Calculated properties

Calculations on the reaction Ni* + 2 F* + 2 HBr(g) → Ni vacancy + NiBr2(g) + 2 HF(g) at a top Ni atom (originally bonded to 5 F) on NiF₂(110) slab (1.20 nm² surface cell) with HSE06-D3(BJ)//r²SCAN+rVV10 (remark: r2SCAN+rVV10 missed its lab check on which materials etch) yield an overall reaction energy per atom removed of 3.64 eV.
With r2SCAN meta-GGA, we obtain for an In atom (bonded to 6 O; 2.94 Å from the defect) at interstitial H (charge -1; as H on metal; nearest metals Zn at 1.6 Å, Zn at 1.8 Å, Zn at 2.5 Å, In at 2.9 Å and Zn at 3.3 Å) in In-Zn-O in the amorphous phase (In:Zn at. ratio 1:2) (remark: not checked against measurements; a learned potential made the glass; usually not the lowest form at this charge; without the cell's charged background, about 0.2 eV higher per unit of positive charge; with the core hole its sign may differ) an initial-state In 1s binding-energy shift (relative to its element's mean in the defect-free film) of -0.17 eV and an initial-state In 1s binding-energy shift (relative to the same atom without the defect) of 0.08 eV.
Calculations on the reaction W(C6H6)2(g) + 12 O3(g) → W(s) + C6H6(g) + 6 CO2(g) + 3 H2(g) + 12 O2(g) with RPBE//rev-vdW-DF2 (remark: this method missed its lab check, putting depositions too far uphill) yield an electronic reaction energy of -43.85 eV, a reaction free energy with each gas at 1 bar (200 °C) of -50.11 eV, a reaction free energy with each gas at 1 bar (300 °C) of -51.36 eV and a reaction free energy with each gas at 1 bar (400 °C) of -52.59 eV.
With rev-vdW-DF2, we obtain for Sn substituting for one Zr atom at a depth of 1.1 Å in Si-terminated ZrSi₂(021) (cell axes ordered c < a < b, Sn displaced from the lattice site after relaxation) a height of Sn above the clean surface's top atoms of 0.89 Å, a displacement of Sn from the lattice site of 1.98 Å, a distance from Sn to the nearest Si of 2.78 Å, a Bader charge of Sn of 0.39 e and a largest displacement of a host atom of 0.31 Å.
Calculations on a C atom (in C3H9Si; bonded to 3 H and Si; one of 3 alike) of reacted SiMe3(NMe2) (split into C3H9Si (on O) and C3H9N (with CH3 from the slab, with no bond to the surface)) on α-cristobalite SiO2(101) with 4.9 OCH3 per nm² (coverage 0.61 per nm²) with r²SCAN ΔSCF on r²SCAN+rVV10 geometries (remark: not checked against measurements; other products may be lower) yield a core-level C 1s binding-energy shift (relative to C bonded to 3 H and Si in gaseous SiMe3(NMe2)) of -0.99 eV, an initial-state part of the C 1s shift (relative to C bonded to 3 H and Si in gaseous SiMe3(NMe2)) of -0.24 eV and a final-state (screening) part of the C 1s shift (relative to C bonded to 3 H and Si in gaseous SiMe3(NMe2)) of -0.75 eV.
Calculations on an O atom (bonded to 3 Ga; 3.23 Å from the defect) at interstitial H (charge +1; as a hydroxyl; nearest metals Ga at 2.4 Å, Ga at 2.4 Å, Ga at 2.4 Å, Ga at 2.5 Å and Ga at 2.9 Å) in Ga-Zn-O in the amorphous phase (Ga:Zn at. ratio 5:1) with r2SCAN meta-GGA (remark: such values missed their lab check; a learned potential made the glass) yield a quadrupole coupling C_Q of ¹⁷O of 5.74 MHz and a field-gradient asymmetry η of 0.13.
Calculations on Sb on Ga's site in beta-Ga2O3 (C2/m) (on the Ga site with 6 O neighbours at a mean 2.00 Å, net spin 0 μB at charge +2 and 1 μB at charge +1) with DD-r²SCAN + one-dimensional multiphonon theory with HSE06 coupling (remark: one charge is never the lowest (negative U); from an extrapolated curve; near or past the s-wave limit, so it only shows fast capture; such values missed their lab check badly, and real capture can be far faster) yield a direct multiphonon capture cross-section at 300 K (electron capture at charge +2) of 8.3e-12 cm².
Calculations on a Ga atom (neighbours O at 1.81, 1.87 and 1.87 Å; H at 1.56 Å; nearest metal Ga at 3.04 Å; 1.56 Å from the defect) at an O vacancy holding one H (charge -1; as H on metal; the missing O was bonded to 2 In and 2 Ga; nearest metals Ga at 1.8 Å, In at 2.3 Å, In at 2.6 Å, Ga at 3.4 Å and Ga at 3.5 Å) in In-Ga-O in the amorphous phase (In:Ga at. ratio 3:1) with r2SCAN meta-GGA (remark: not checked against measurements; a learned potential made the glass; the structure isn't a minimum in HSE06; it may ionize in a larger cell; metals trap two of the electrons, and in HSE06 such forms are almost never as stable as charge +1; includes a lasting rearrangement of the glass; without the cell's charged background, about 0.2 eV higher per unit of positive charge; with the core hole its sign may differ) yield an initial-state Ga 1s binding-energy shift (relative to its element's mean in the defect-free film) of -0.03 eV and an initial-state Ga 1s binding-energy shift (relative to the same atom without the defect) of 0.08 eV.
Calculations on the (0001) surface of α-Al₂O₃ with 7.3 HF per nm² adsorbed on the clean surface (1.37 nm² surface cell) with r²SCAN+rVV10 (remark: a rebuilt layer, which a real surface needn't reach) yield a lowest unoccupied level of the slab's upper half (relative to vacuum) of -1.31 eV.
Calculations on vacancy-compensated La-doped Pca2₁ Hf₀.₅Zr₀.₅O₂, La on 12.5% of cation sites and vacancies on 3.12% of O sites (biaxially strained (0%) (111) film, single Hf₁₄Zr₁₄La₄O₆₂ SQS, coherent polarization reversal, O-crossing path through Pbcm (cation planes traversed)) with HSE06 on r²SCAN+rVV10 geometries (remark: not checked against measurements; includes an atom's hop to another site) yield a switching barrier of 197.2 meV per formula unit.
Calculations on an isolated Au adatom at the A-type step (square microfacet) of Ru(0001) with RPBE yield an energy at the step's foot relative to the terrace of -0.597 eV.
With r²SCAN+rVV10 on rescaled rev-vdW-DF2 geometries, we obtain for F diffusing outward at the Si-terminated (112) surface of MoSi₂ (tetragonal) (F coverage 9.7 atoms/nm² (8 per cell), most weakly bound atom moving from its most stable subsurface site (depth ≤ 2.15 Å) to its most stable surface site, the rest staying adsorbed) (remark: not checked against measurements; a whole plane shifted sideways, so it may depend on the slab's size; a lower route may have been missed) an overall barrier (without zero-point energy) of 0.85 eV.
Calculations on a N_{P}-V_{P} pair in zinc blende GaP (charge 0, spin 1/2, about C1 symmetry, nucleus: Ga with 3 P at 2.38 to 2.48 Å, 3.94 Å from the atom with the most spin) with DD-PBE0 on HSE06 geometries (remark: this charge is never the stable one) yield a net spin on the atom (in its Voronoi cell) of 0.071 electrons.
With rev-vdW-DF2, we obtain for the band of the Si-H stretch of SiH bonded to three Si (one mode per cell) at the reacting site after the step SiH2Cl2(g) → SiH2Cl* + Cl* (at two neighbouring top atoms (bare Si and bare Si)) on otherwise H-terminated Si(111) (cell area 1.2 nm²) (remark: the product may have lower forms) a mean length of the stretching bonds of 1.503 Å.
With DLPNO-CCSD(T)/CBS//B3LYP-D4 plus ωB97M-V/SMD solvation, we obtain for the rupture of the Si–Si bond in SiH(SiH₃)F-SiH₃ (a cluster representing silicon) on acid hydrolysis with H₃O⁺ in aqueous medium (3 additional explicit water molecules, 1 M etchant, associative mechanism) (remark: this method missed its lab check; the change with temperature is unreliable; probably too high, as the hydronium must stay beside the bond) a log10 of the Eyring rate per bond in s⁻¹ (80 °C, 1 mol/L of etchant) of -14.7 and a log10 of the Eyring rate per bond in s⁻¹ (160 °C, 1 mol/L of etchant) of -11.6.
Calculations on a Sn_{Hf}-Cuᵢ pair in monoclinic HfO₂ (P2₁/c, no. 14) (charge 0, spin 1/2, about C1 symmetry, nucleus: Cu with 3 O at 1.97 to 2.03 Å, 1 Sn at 2.45 Å and 2 Hf at 2.75 Å, part of the defect, 2.45 Å from the atom with the most spin) with PBEsol on HSE06 geometries (remark: this charge is never the stable one) yield a net spin on the atom (in its Voronoi cell) of 0.099 electrons.